We ran ωB97M-V/SMD//B3LYP-D4 on aqueous H₂SO₅ oxidation of the Ge–H bond in the SiGe model cluster Ge(SiH₃)₃–H (+3 explicit H2O, [preassociated etchant] = 1 M, one-step oxidation) (remark: this method missed its lab check) and found that its E_el(reactant complex) − E_el(separated reactants) is -19.1 kJ/mol and its E_el(product complex) − E_el(separated reactants) is -423.8 kJ/mol.

We ran ωB97M-V/SMD//B3LYP-D4 on the aqueous cleavage of the Si-O bond of SiH(GeH3)2-OH (a cluster model of SiGe) by HF2⁻ (3 further explicit waters, etchant at 1 mol/L, associative path) (remark: this method missed its lab check) and found that its E_el(reactant complex) − E_el(separated reactants) is -40.3 kJ/mol, its electronic energy of the first transition state (Si-F bond formation) relative to the separated reactants is -15.6 kJ/mol, its electronic energy of the adduct intermediate relative to the separated reactants is -28.1 kJ/mol, its ΔE_el(TS2, Si–O cleavage + 2 H transfers) vs. separated reactants is -8.4 kJ/mol and its E_el(product complex) − E_el(separated reactants) is -72.9 kJ/mol.